Simulation summary

[DFT (PBEsol)] NbTaK2O6 in R3m, 2/2 superlattice: electron band mass = 0.51 m_e
[DFT (r2SCAN)] CuLiSiS3 in P1, 2/2 superlattice (remark: doubtful): electron band mass = 0.38 m_e
[DFT (r2SCAN)] GdVO4 in I41/amd: electron band mass = 1.09 m_e
[AM05] MgPbSeTe in P63mc: electron band mass = 0.33 m_e
[DFT (PBEsol)] Ba2Ca4SeTe5 in C2/m (remark: doubtful): electron band mass = 0.35 m_e
[DFT (r2SCAN)] Ba2OTe in P4/nmm: electron band mass = 0.39 m_e
[DFT (PBEsol)] AuCsSeS in P2/m, 4/4 superlattice: electron band mass = 0.54 m_e
[DFT (r2SCAN)] Nb2InScO8 in P2, 1/1 superlattice: electron band mass = 1.10 m_e
[rSCAN] MgCaSrH6 in P3m1, 1/1 superlattice: electron band mass = 0.48 m_e
[DFT (r2SCAN)] Bi2AuCuSr4 in P4/nmm, 2/2 superlattice: electron band mass = 0.15 m_e
[hybrid DFT (HSE06)] Gd2VAsO8 in Pmma, 2 + 2 superlattice (remark: doubtful): electron band mass = 2.61 m_e
[DFT-LDA] BaCsSb in P4/nmm: electron band mass = 0.22 m_e
[DFT (PBEsol)] La2C2N4BrCl in Pm, 1/1 superlattice (remark: doubtful): electron band mass = 1.83 m_e
[SCAN+rVV10] Zn2RbCsP2 in P-3m1: electron band mass = 0.39 m_e
[DFT (PBEsol)] Au2YLaO4 in P-3m1, 1/1 superlattice: electron band mass = 0.46 m_e
[DFT (PBEsol)] LiBC in P63/mmc: electron band mass = 0.18 m_e
[DFT (PBEsol)] LuCsTe2 in R-3m: electron band mass = 0.39 m_e
[r2SCAN+D4] wurtzite GaN in P63mc: electron band mass = 0.18 m_e; vs measured: electron mass = 0.2 m_e
[mBEEF] BiSr2Br in R-3m: electron band mass = 0.23 m_e
[DFT (PBEsol)] Ga3AgP2Se2 in P-4m2: electron band mass = 0.07 m_e
[DFT (PBEsol)] Hg2Cd2Mg2S4TeSe in Cm, 1/1 superlattice: electron band mass = 0.10 m_e
[DFT (PBEsol)] Ca2PN3 in Cmc21: electron band mass = 0.82 m_e
[HLE17] ZnSiAsP in P-4, 2/2 superlattice (remark: doubtful): electron band mass = 0.17 m_e
[DFT (PBEsol)] NbMgCaN3 in C2: electron band mass = 0.56 m_e
[DFT (r2SCAN)] Hg2Zn3MgS2Se4 in Cm: electron band mass = 0.12 m_e
[DFT (r2SCAN)] AuKCl4 in C2/c (remark: doubtful): electron band mass = 6.55 m_e
[DFT (PBEsol)] Al2CuLiSe2S2 in P-4, 2/2 superlattice: electron band mass = 0.21 m_e
[DFT-LDA] Zn2SeS in P-4m2, 4/4 superlattice: electron band mass = 0.11 m_e
[DFT (PBEsol)] ZnMgS2 in P3m1, 3/3 superlattice: electron band mass = 0.21 m_e
[DFT (r2SCAN)] Pd2Lu2Li2SiGe in P3m1, 3/3 superlattice: electron band mass = 0.34 m_e
[hybrid DFT (HSE06)] 2H-AlCuO2 in P63/mmc: electron band mass = 0.68 m_e
[DFT (PBEsol)] CuLaBaSe3 in P21/m: electron band mass = 0.59 m_e